{"formula": "Pd at the coincidence interface of Ru(0001) with bcc Ta(110)", "case": "one solute atom per 0.76 nm², matched at 6:5 surface cells, rotated by 19.5°, Ta strained by 0.2% and -1.8%", "xc": "r2SCAN meta-GGA", "remark": "not checked against measurements; an idealized interface, with no sites tried inside the Ta; the conductor would break within itself first", "free-surface segregation energy from a substitutional site in bulk Ru (negative if bound) (solute on the Ru fracture surface) [eV]": -0.89}
{"formula": "Ge at the Ru(0001)/TiN(111) coincidence interface with N-terminated TiN", "case": "Γ = 1/1.01 atoms/nm², 16:13 interface supercell, twisted by 13.9°, TiN lattice strained 0.3% and 0.3%", "xc": "r2SCAN meta-GGA", "remark": "not checked against measurements; an idealized interface, with no sites tried inside the TiN", "free-surface segregation energy from a substitutional site in bulk Ru (negative if bound) (solute on the TiN fracture surface) [eV]": -1.58}
{"formula": "Nb segregating to the (21-31) twin boundary of hexagonal close-packed Ru", "case": "areal solute density 1/0.93 nm⁻²", "xc": "r2SCAN meta-GGA", "remark": "not checked against measurements; the host has moments that may be an artifact", "free-surface segregation energy from a substitutional site in bulk Ru (negative if bound) (solute at its most stable site on either fracture surface) [eV]": -0.76}